Calculated properties

Compound; Case; Theory; Remark; Thermodynamically stable charge state with EF at the 4H-SiC valence band maximum [e]; q(EF = EC), 4H-SiC [e]
interstitial O atom close to the interface between SiO2 and 4H-SiC(11-20); within amorphous SiO2, 0.8 Å off interface 1, attached to 2 Si in charge state q = +1, to 2 Si in charge state q = -2; DFT-r2SCAN; "one site in one model; shallow levels aren't counted; its rebonding leaves an atom further out short of a bond; the defect moves or rebonds away from this site; its depth differs with its charge"; -1; -2
near-interface Si_C defect in Al2O3/4H-SiC(0001); in 4H-SiC, 5.8 Å from interface 2 on the C face (000-1) facing Al2O3, bonded to 4 Si; TASK; "one site in one model; shallow levels aren't counted"; 1; 0.00